Computed values

1. H-covered InN(0001) surface, reaction Al(CH3)3(g) + H* → Al(CH3)2* + CH4(g) (exchange with a surface group; the molecule's C atom bonds to the surface group's H atom, and the rest of the molecule stays on the surface) at a surface In atom, three-quarters of the surface atoms H-terminated, A = 1.30 nm² per cell: transition-state theory on rev-vdW-DF2//r2SCAN+rVV10 (remark: not checked against measurements; a carrier lies partly on the slab's underside; the barrier may be largely the molecule's release from another site) base-10 logarithm of the per-site rate (s⁻¹, per free site) of barrier crossing from the gas at 1 Torr and 400 °C -1.0, base-10 logarithm of the per-site rate (s⁻¹, per free site) of barrier crossing from the gas at 1 Torr and 550 °C -0.9, base-10 logarithm of the per-site rate (s⁻¹, per free site) of barrier crossing from the gas at 1 Torr and 700 °C -0.7, log₁₀ of the first-order rate constant for reaction from the adsorbed state, in s⁻¹, at 400 °C 5.1, log₁₀ of the first-order rate constant for reaction from the adsorbed state, in s⁻¹, at 550 °C 6.4, log₁₀ of the first-order rate constant for reaction from the adsorbed state, in s⁻¹, at 700 °C 7.3
2. hexagonal lanthanum oxide, Y dopant on a La site complexed with a Zr dopant on a La site, most favourable atomic arrangement for each defect charge: HSE (remark: its two charges lie on unlike sites or axes; not checked against measurements) Fermi level above EV at which the stable charge state changes between +1 and -1, for a hydrostatic volume change of -1.5% 4.777 eV, Fermi level above EV at which the stable charge state changes between +1 and -1, for a hydrostatic volume change of +1.5% 4.740 eV, (+1/-1) charge transition level above the VBM at -2% biaxial strain in the (001) plane 4.797 eV, (+1/-1) charge transition level above the VBM at +2% biaxial strain in the (001) plane 4.624 eV, CTL (+1/-1) from the valence band edge at -1% strain, [100] uniaxial loading, most favourable orientation 4.718 eV, CTL (+1/-1) from the valence band edge at +1% strain, [100] uniaxial loading, most favourable orientation 4.708 eV
3. cleavage of the Si-N bond in Si(OH)3-NHSi(NH2)3 (a Si3N4 model cluster) by aqueous F⁻, associative attack at 1 molar etchant, with 3 more water molecules included explicitly: LC-ωPBE-D3(BJ)/SMD//B3LYP-D4 (remark: this method missed its lab check) Gibbs free energy of association of the separated reactants into the reactant complex at 25 °C 20.0 kJ mol⁻¹, Gibbs free energy of the first transition state (Si-F bond formation) relative to the separated reactants at 25 °C 55.1 kJ mol⁻¹, G(first intermediate, adduct) − G(separated reactants) at 25 °C 45.9 kJ mol⁻¹, Gibbs energy ΔG at 25 °C of transition state 2 (2 hydrogen transfers) referenced to infinitely separated reactants 75.2 kJ mol⁻¹, relative free energy at 25 °C of the adduct formed as the second intermediate, with the sum of the isolated reactants set to zero 52.2 kJ mol⁻¹, ΔG(TS3, Si–N cleavage) vs. separated reactants at 25 °C 64.1 kJ mol⁻¹
4. gas-phase reaction MoCp2 + SiH3NHSiH3 → MoH(N(SiH3)2)Cp2, second reactant: a molecular model of an imide bridge; surface modeled: silicon nitride: PBE0-D3(BJ)//ωB97X-D3(BJ) (remark: not checked against measurements) singlet TS enthalpy relative to isolated reactants (T = 298 K) 37.2 kJ mol⁻¹
5. wurtzite GaN with Mg on 16.7% of the cation sites and Ge on 16.7% of the cation sites, stress-free, one quasi-random Ga32Mg8Ge8N48 cell, uniform polarization reversal through the layered hexagonal structure: r2SCAN+rVV10 (remark: not checked against measurements) transition-state energy for polarization switching, relative to the initial polar state 407.6 meV per formula unit, energy difference between the reversed and initial states at fixed dopant positions 1.7 meV per formula unit, c-axis spontaneous polarization, half the polarization change on switching 132.1 μC cm⁻²
6. HfO2 (Pca21), La on Hf's site next to Ta on Hf's site, charge +1, spin 1/2, about C1 symmetry, nucleus: Hf with 7 O at 2.02 to 2.24 Å, 2.09 Å from the atom with the most spin: r2SCAN on HSE06 geometries (remark: a lower, rearranged state exists; the electron may be partly the host's own; the isotropic part lacks core polarization) ¹⁷⁷Hf Fermi contact hyperfine interaction -21.7 MHz, axial part (A∥ − A_iso)/2 of the ¹⁷⁷Hf hyperfine tensor -0.82 MHz
7. bare Cu(111), B atom (in BH2; bonded to 2 H, and to 3 Cu of the surface) of the adsorbed product of the step BH3 → BH2* + H*, coverage 1.14 per nm²: r2SCAN ΔSCF on r2SCAN+rVV10 geometries (remark: not checked against measurements; the product may have lower forms) XPS chemical shift of B 1s vs. B bonded to 3 H in BH3(g) (adsorbate-free surface work function added) -5.08 eV, initial-state B 1s binding energy shift (vs. B bound to 3 H in gaseous BH3, work function of the adsorbate-free surface added) 0.50 eV, final-state (FS) term of the B 1s CLS (ref. B bound to 3 H in BH3 gas, adsorbate-free surface WF added) -5.58 eV
8. Al on Ga's site with added H near the interface of amorphous SiO2 on β-Ga2O3(-201), site 2.5 Å deep in the β-Ga2O3 layer from interface 1: TASK (remark: one site in one model; one charge is only metastable; involves a charge at which the stack's own anions bond to each other; its depth differs with its charge; the same calculation in HSE06 missed its lab check) E(+3/+1) − EV(β-Ga2O3) -0.29 eV